Simulation summary

| Compound | Symmetry | Case | Method | Calculated band gap [eV] |
|---|---|---|---|---|
| NaP3 | No. 12 | - | r²SCAN | 0.4 |
| Ni3Co | No. 194 | +2.4% biaxial strain in the (0001) plane, other dimensions held | PBEsol | 0.0 |
| RbVBr6 | No. 216 | +3% uniaxial strain along [001] | GLLB-SC | 0.9 |
| Ta3ZnN | No. 63 | - | r²SCAN | 0.0 |